| compound | space group | system | functional | remark | net magnetic moment μ [μ_B/atom] |
|---|---|---|---|---|---|
| Mn3HgS2Te2 | P3m1 | - | DFT-PBEsol | not the ground state | 1.83 |
| IrCo | Fddd | - | LDA+SOC | - | 0.39 |
| TiPtAu2 | P4/mmm | - | DFT (LDA) | - | 0.27 |
| LiFeTi2O6 | R3 | - | r2SCAN+rVV10 | not the ground state | 0.50 |
| V2Fe3Al | P4/mmm | - | v2-sregTM | - | 0.16 |
| LaMn2Sb2 | P-3m1 | - | hybrid DFT (HSE06) | - | 0.00 |
| NbMoSeTe3 | P3m1 | +1.5% isotropic strain within the (0001) plane | DFT (r2SCAN) | - | 0.14 |
| NiPt2Cu | Pmmm | - | hybrid DFT (HSE06) | - | 0.40 |
| SnV3C2Ge2 | Pmm2 | - | PBEsol+SOC | - | 0.15 |
| RuAlO4 | P2_1/c | - | DFT (LDA) | - | 0.10 |
| EuCu2Sn2 | C2/m | lattice fixed to that of CaCu2Sn2 | hybrid DFT (HSE06) | - | 1.41 |
| MnS2 | R-3m | - | rVV10+SOC | - | 0.98 |
| FrOsF6 | R-3m | - | optB86b-vdW | - | 0.38 |
| LiPr2S3H | Immm | - | v2-sregTM | - | 0.57 |
| Pt2Co3 | R-3m | - | PBEsol+SOC | - | 1.16 |
| Ca2Rh3Co | R-3m | - | r2SCAN+rVV10 | - | 0.35 |
| Mn2SnS4 | Cmmm | - | DFT-PBEsol | - | 0.00 |
| TmBi2O4Br | P4/mmm | +1.5% isotropic strain within the (001) plane | HISS | - | 0.25 |
| WRe3S6Te2 | P3m1 | - | DFT-PBEsol | - | 0.04 |
| RbCrF6 | R-3 | -3.6% biaxial strain in the (0001) plane, other dimensions held | LDA+U | - | 0.12 |
| Mn3ZnS2Te2 | Pm | shear strain of +2.4% between the [001] and [010] directions | hybrid DFT (HSE06) | - | 0.00 |
| BaIrGeO6 | P312 | - | PBEsol+SOC | not the ground state | 0.16 |
| Mn4Co4BiSb3 | P-43m | lattice fixed to that of Mn4Rh4BiSb3 | AM05 | - | 1.03 |
| Ti3Cu2Zn | P4/mmm | lattice fixed to that of Sc3Cu2Zn | AM05 | - | 0.32 |
| Fe2PtPd | P4/mmm | +2.4% biaxial strain in the (001) plane | DFT (LDA) | - | 1.59 |
| MgZrFe4 | F-43m | - | PBEsol+SOC | - | 1.06 |
| Fe5NiGa2 | I4/mmm | - | r2SCAN+rVV10 | - | 1.57 |
| Cr7Ir | I4/mmm | - | DFT (LDA) | doubtful | 0.25 |
| Na3MnH6 | R-3 | -3.6% biaxial strain in the (11-20) plane, other dimensions held | DFT-PBEsol | - | 0.20 |
| YMn2Sn2 | I4/mmm | lattice fixed to that of YMn2Ge2 | BEEF-vdW | - | 0.79 |
| Cs2NiF5 | P4/mmm | -3.6% uniaxial deformation along [001] | AM05+U | - | 0.00 |
| CoPt2Ni | P4/mmm | - | MS0 | doubtful: the cell isn't fully relaxed | 0.95 |